1. HNMe2 adsorbed on Mo(110), with half a layer of O in threefold hollows (2×1), associative (non-dissociative) adsorption at 0.89 nm⁻²: vdW-DF2 shortest bond from adsorbate N to surface Mo 2.49 Å